Simulation summary

Compound, Space group, System, Theory, Remark, Result
HfZrO₄, Pc, "N-W pair (N_{O}–W_{Hf}), polar orthorhombic phase, Hf and Zr in alternate (001) planes, charge 0, spin 1/2, on the O site with 2 Hf and 1 Zr at a mean 2.11 Å, about C1 symmetry", HSE06, -, N↑ − N↓ summed over all Hf atoms 0.01 electrons; N↑ − N↓ summed over all N atoms -0.04 electrons; N↑ − N↓ summed over all O atoms 0.20 electrons; N↑ − N↓ summed over all W atoms 0.80 electrons; N↑ − N↓ summed over all Zr atoms 0.03 electrons
monoclinic HfO₂, -, "W-Y pair (W_{Hf}–Y_{Hf}), charge -1, spin 1, about C1 symmetry", PBEsol on HSE06 geometries, -, N↑ − N↓ summed over all Hf atoms 0.13 electrons; N↑ − N↓ summed over all O atoms 0.51 electrons; N↑ − N↓ summed over all W atoms 1.36 electrons; N↑ − N↓ summed over all Y atoms 0.00 electrons
HfSiO4, I41/amd, "La on Hf's site next to La on Hf's site, charge 0, spin 1, about C1 symmetry", DD-PBE0 on HSE06 geometries, the defect's images may have set the spin's place, N↑ − N↓ summed over all Hf atoms -0.03 electrons; N↑ − N↓ summed over all La atoms 0.03 electrons; N↑ − N↓ summed over all O atoms 2.04 electrons; N↑ − N↓ summed over all Si atoms -0.04 electrons
α-quartz SiO2, P3221, "Hf on Si's site next to S on O's site, charge +3, spin 1/2, about C1 symmetry", DD-PBE0 on HSE06 geometries, -, N↑ − N↓ summed over all Hf atoms 0.00 electrons; N↑ − N↓ summed over all O atoms 0.25 electrons; N↑ − N↓ summed over all S atoms 0.75 electrons; N↑ − N↓ summed over all Si atoms 0.00 electrons